Compound & Symmetry & System & Method & Remark & Result \\
\hline
C3 Ca3 Se1 & #187 & uniaxial [0001] strain of -0.75% & B3LYP & - & atomic volume 19.4 A^3/atom \\
Al2 Ga1 La1 Zn1 & #44 & - & HSE06 & doubtful: it includes the strain energy of another functional's geometry & enthalpy of formation -0.51 eV per atom \\